Simulation summary

Within PBEsol ΔSCF on r2SCAN+rVV10 geometries, an F atom (bonded to Xe, and to In of the surface) of intact adsorbed XeF2 on bare amorphous InGaZnO4 substrate (coverage 0.86 × 10¹⁴ cm⁻²) (remark: not checked against measurements; one small patch, and a learned potential made the glass; at best metastable, as a reacted form is lower; less sure, as electrons probably drifted into a level that the hole pulls down) is found to have a ΔBE(F 1s) vs. F bonded to Xe in XeF2(g) of -0.60 eV.

wurtzite-structure GaN containing 12.5 at.% zinc and 4.17 at.% molybdenum relative to total cations (single-domain, fully relaxed Ga40Zn6Mo2N48 supercell, one special quasi-random structure) was studied in r2SCAN+rVV10 (remark: this method missed its lab check), where its 33 component of the piezoelectric strain tensor d equals 3.3 pm/V, its 31 component of the piezoelectric strain tensor d equals -1.6 pm/V, its 15 component of the piezoelectric strain tensor d equals -2.9 pm/V and its effective thin-film piezoelectric constant d33,f, clamped in plane, along c equals 2.36 pm/V.

Within rev-vdW-DF2//r2SCAN+rVV10, the reaction Mo(NMe2)4 → Mo(NMe2)3* + NMe2* (with one of the surface's O pulled off it and onto the Mo; Mo(NMe2)4 = tetrakis(dimethylamido)molybdenum) on amorphous MoO3 slab with a surface OH density of 4.1 per nm², modeling the native oxide on molybdenum (lateral cell area: 1.46 nm²) (remark: r2SCAN+rVV10 missed its lab check on barriers; from a constrained structure, not a true saddle; its electronic state is in doubt; one patch of a glass that a learned potential made) is found to have an energy barrier with respect to the adsorbed state of 2.01 eV and a ΔETS (vs. separated reactants) of -1.15 eV.

Within r²SCAN, an In atom (bonded to 5 O; 3.87 Å from the defect) at an O vacancy (charge 0; the missing O was bonded to 2 In and 2 Ga; nearest metals In at 2.1 Å, In at 2.1 Å, Ga at 2.1 Å, Ga at 2.4 Å and In at 3.5 Å) in amorphous InGaZnO_x (In/Ga/Zn molar ratio 3/2/1) (remark: such values missed their lab check, which had only other elements; a learned potential made the glass) is found to have an indium-115 quadrupolar coupling C_Q of 282 MHz and an asymmetry parameter η of the electric field gradient tensor of 0.06.